Simulation summary

Pt5SSe8Te (P3m1), +1% biaxial strain in the (0001) plane by r2SCAN+D3(BJ) (remark: doubtful) → lattice constant c 25.41 Å
VFe4AlSi2 (R3m), -0.8% uniaxial strain along [0001] by DFT (PBEsol) → mean density of states in a window of roughly ±0.4 eV centred on EF 0.497 states/eV per atom, total energy per atom referenced to zero strain 0.814 meV per atom, uniaxial stress (tension positive) -3.023 GPa
Ca2MnSbO6 (C2/m), +3.6% shear strain between [001] and [010] by DFT (r2SCAN) (remark: not the ground state) → reciprocal of the direction-averaged inverse hole effective mass 1.406 m_0, largest local magnetic moment (spin contribution) 3.407 Bohr magnetons, total energy per atom referenced to zero strain 3.936 meV per atom, shear stress τ 2.962 GPa
gamma-MoNi3, +2.4% biaxial strain in the (010) plane, other dimensions held by SOGGA11 → mean density of states in a window of roughly ±0.2 eV centred on EF 0.787 states/eV per atom
Hf2CN (C2/m) by DFT (r2SCAN) → a-axis length 10.73 Å, lattice parameter b 3.236 Å, lattice constant c 5.601 Å, ρ_calc 13.29 g cm⁻³, avg. NN distance rNN 2.271 Å, interaxial angle β in the conventional cell 100.0 °
LaFe2Si (P63/mmc) by hybrid DFT (HSE06) (remark: doubtful: the cell isn't fully relaxed) → cell volume per atom 20.1 A^3/atom
LiAg3Cd2Ge2S4Se4 (C2) by PBEsol+D3(BJ) (remark: doubtful: it includes the strain energy of another functional's geometry) → E_form -0.37 eV/atom
ilmenite-type MgSiO3, +3% biaxial strain in the (11-20) plane, other dimensions held by hybrid DFT (HSE06) → theoretical band gap 7.38 eV [lab value: unstrained MgSiO3 (enstatite, Pbca): band gap = 8.8 eV (300 K, normal-incidence specular reflectance)]
Ga2B2P3Sb (R3m), +4.5% biaxial strain in the (0001) plane, other dimensions held by TPSSh → theoretical band gap 0.79 eV
Co3GaC (Pm-3m) by SOGGA → Voigt–Reuss–Hill shear modulus 122.0 GPa, VRH-averaged elastic modulus E 317.1 GPa, C11 507.2 GPa, C12 142.3 GPa, C44 92.66 GPa, νH 0.300
CrPt4Ni3 (I4/mmm) by hybrid DFT (HSE06) → theoretical band gap 0.00 eV
In3Ga5Se5S3 (P3m1), -0.75% biaxial strain in the (0001) plane by r2SCAN+D3(BJ) → strain perpendicular to the (0001) plane 0.441 %